Computed values

a dangling bond of Si3≡Si• type near the Si(001)/Al2O3 interface (0.9 Å into the Si from interface 1, the upper (001) face of Si against Al2O3, total charge +1, reaction: Si-H → bare Si + H in a nearby bond) was studied in HSE (remark: one path at one site in one model; the products have a lower arrangement; this method missed its lab check), where its product-state energy relative to the isolated neutral passivated site and a hole at the top of the Si valence band equals 1.36 eV.